{"formula": "YFe4Al8", "sg": "No. 139", "case": "double counting: fixed, bands: r2scan, kelvin: 600", "xc": "r2SCAN+DMFT at 600 K with a fixed double counting, paramagnetic", "DMFT gap in the paramagnetic phase [eV]": 0.0, "maximum persistent local moment μ_loc (one Cartesian component, paramagnetic DMFT) [Bohr magnetons]": 0.93, "max. local √⟨m_z²⟩ (DMFT) [Bohr magnetons]": 1.88}
{"formula": "Au3AlO4", "sg": "No. 65", "xc": "AFQMC on cohesion (with the RPA's size correction)", "E_coh (AFQMC) [eV atom⁻¹]": 4.10, "relative correlation contribution to the cohesive energy [%]": 56}
{"formula": "Y2NiSnSe6", "sg": "No. 14", "xc": "r²SCAN", "largest local moment [Bohr magnetons]": 1.37, "μ0M [T]": 0.00, "min(E_non-FM) − EFM [meV per magnetic atom]": -14}
{"formula": "ThMn3Ni2", "sg": "No. 191", "case": "double counting: fixed, kelvin: 600", "xc": "r2SCAN+DMFT at 600 K with a fixed double counting, paramagnetic", "DMFT gap in the paramagnetic phase [eV]": 0.0, "maximum persistent local moment μ_loc (one Cartesian component, paramagnetic DMFT) [Bohr magnetons]": 2.95, "max. local √⟨m_z²⟩ (DMFT) [Bohr magnetons]": 3.26}
{"formula": "Cu6ZnSn", "sg": "No. 2", "xc": "r²SCAN", "ρ [g cm⁻³]": 8.24, "energy above the lowest-energy combination of other phases [meV atom⁻¹]": 24, "cohesive energy of the solid [eV atom⁻¹]": 3.53, "density of states at the Fermi energy [per eV per atom]": 0.29}
{"formula": "Ce3EuErN5", "sg": "No. 11", "xc": "r²SCAN", "remark": "4f moments left out; the magnetic order is undecided", "magnetization M [Bohr magnetons per atom]": 0.8}
{"formula": "Mg2FeZnGe2", "sg": "No. 129", "case": "double counting: fixed, bands: r2scan, kelvin: 600", "xc": "r2SCAN+DMFT at 600 K with a fixed double counting", "smaller of the magnetic-ion shares of the valence and conduction band edge states in DMFT, taken as 0 when no gap exists or a wide band sets it [%]": 0.00}
{"formula": "Li2IrTeSe5", "sg": "No. 2", "xc": "HSE", "magnetization M [Bohr magnetons per atom]": 0.0}